DFT results

crystal	symmetry	functional	remark	formation enthalpy [eV/atom]
BiLaBa₂O₆	Fm3̄m	PBEsol+D3(BJ)	doubtful: it includes the strain energy of another functional's geometry	-2.48
PtZrHfTe₅S	Cm	BLYP	doubtful: it includes the strain energy of another functional's geometry	-0.67
ReBaN₃	Cmcm	LDA	doubtful: it includes the strain energy of another functional's geometry	-0.65
Sn7Si5C2	R3m	HSE06	-	0.60
CaTiNi2	P4/mmm	r²SCAN	-	-0.21
AlW₂RuN₄	P3m1	r²SCAN	-	-0.33
AuZr₂As₄	P4̄m2	LDA	-	-0.74
Sn₂AlPd₉	P3̄m1	PBEsol	-	-0.56
InY₃N	Pm3̄m	PBEsol	-	-1.12
InRuBa₂O₆	Fm3̄m	HSE06	not the ground state	-2.00
PbSr₄S₅	I4/mmm	SOGGA11	-	-1.62
TiCdCu₂STe₃	Cm	BEEF-vdW	-	-0.41
PdNiCa₂	Fm3̄m	HSE06	doubtful: a missing or small moment may come from starting with too little spin, or none	-0.32
NbTaGe	I4mm	WC	doubtful: it includes the strain energy of another functional's geometry	-0.23
BiSrNa₂F	P4/mmm	PET-MAD-S 1.6 (machine-learned potential)	-	-1.77
MoHgN₂	P6₃mc	AM05	doubtful: it includes the strain energy of another functional's geometry	-0.23